r²SCAN gives an O atom (bonded to 2 In and 1 Ga; 3.30 Å from the defect) at an O vacancy (charge +2; the missing O was bonded to 1 In and 2 Ga; nearest metals Ga at 2.0 Å, Ga at 2.3 Å, In at 2.5 Å, Ga at 2.9 Å and Ga at 3.1 Å) in amorphous In-Ga oxide (In:Ga = 1:2) (remark: such values missed their lab check; a learned potential made the glass) a quadrupole coupling C_Q of ¹⁷O of 4.30 MHz and a field-gradient asymmetry η of 0.57. r2SCAN molecular dynamics gives the recoil ejection of AlF from the surface of AlN(0001), with NH2 on three in four of the top Al atoms and NH3 on the rest, then modified (NH2 replaced by F: 1.0 per nm²) (AlF launched as a whole with 15.69 eV along the outward normal, its Al having 3 bonds to surface N and lying 2.52 Å below the outermost atom, 1.00 nm² surface cell, T = 0 K, single trajectory) (remark: may be off, as the trajectory didn't conserve energy well) a gain in potential energy (at 6.7 fs) of 1.64 eV, a gain in potential energy (at 13.72 fs) of 4.71 eV, a gain in potential energy (at 21.63 fs) of 7.91 eV, a gain in potential energy (at 33.61 fs) of 11.29 eV, a gain in potential energy (at 48.61 fs) of 11.25 eV and a gain in potential energy (at 66.61 fs) of 11.17 eV. LAK on r2SCAN geometries gives a Zn atom (bonded to 4 O; to 5 O without the defect; 3.36 Å from the defect) at an O vacancy holding two H (charge 0; as two H on metals; the missing O was bonded to 2 In and 2 Zn; nearest metals In at 2.0 Å, Zn at 2.0 Å, Zn at 2.2 Å, In at 2.7 Å and Ga at 3.3 Å) in amorphous InGaZnO4 quenched at 3 K/ps (remark: such values missed their lab check; a learned potential made the glass) a quadrupole coupling C_Q of ⁶⁷Zn of -27.1 MHz. r2SCAN+rVV10 gives the reaction C(CH3)3* → H* + CH2C(CH3)2(g) (β-hydride elimination; the group's β H atom goes to a surface As atom that is bonded to its site) at two bonded surface atoms (Ga-C(CH3)3 and bare As) on otherwise clean A-face GaAs(111) in the 2×2 reconstruction (1.66 nm² surface cell) a Bader charge of the reacting Ga atom at the transition state of 0.84 e, a Bader charge of the reacting As atom at the transition state of -0.44 e and a Bader charge of the reacting H atom at the transition state of -0.07 e. rev-vdW-DF2 gives adsorbed SiH3 on the Si-terminated tetragonal-phase WSi2(112) slab with a preadsorbed CO coverage of 9.6 nm⁻² (surface cell area 1.24 nm²) (remark: the surface itself rearranges; the layer rearranges into a lower form than its reference; an adsorbed state may be short-lived; the layer has a lower arrangement that the search missed; the search may have missed a lower arrangement of the layer; may include a further rebuilding of the surface; the layer is metastable) a net Bader charge on the adsorbate of 0.28 e, a work function change on adsorption of -0.24 eV and a highest harmonic wavenumber of the adsorbate of 2199 cm-1. r2SCAN+rVV10 predicts that Si2H6 on an unpassivated rutile TiO2(110) surface (adsorbed as the whole molecule, 0.87 per square nanometre) (remark: not checked against measurements; depends on the slab's thickness; at best metastable, as a reacted form is lower in r2SCAN+rVV10) has an adsorption energy (negative if bound) of -0.67 eV. binary-encounter-Bethe (BEB) theory on G0W0 levels//ωB97X-D3(BJ) gives gaseous SnCl3(NH2) (name: amidotrichlorotin) (remark: not checked against measurements) an electron-impact ionization rate coefficient (Maxwellian electrons, kT = 2 eV) of 2.6e-16 m³/s, an electron-impact ionization rate coefficient (Maxwellian electrons, kT = 3 eV) of 2.7e-15 m³/s, an electron-impact ionization rate coefficient (Maxwellian electrons, kT = 5 eV) of 2e-14 m³/s and an electron-impact ionization rate coefficient (Maxwellian electrons, kT = 10 eV) of 1.1e-13 m³/s. B3LYP-D4/C-PCM with no outer waters gives the water-solvated [Ru(CH2N5)(CH3N5)(OH)2(H2O)2] complex (octahedral, doublet, ligand bound by 2 ring N, protonated at ring N; ligand, in any protonation state: 5-aminotetrazolate) a shortest bond length from Ru to the ligand's ring N of 2.041 Å, a longest bond length from Ru to the ligand's ring N of 2.096 Å, a shortest bond length from Ru to hydroxide of 1.949 Å, a longest bond length from Ru to hydroxide of 1.968 Å, a shortest bond length from Ru to water of 2.154 Å and a longest bond length from Ru to water of 2.160 Å.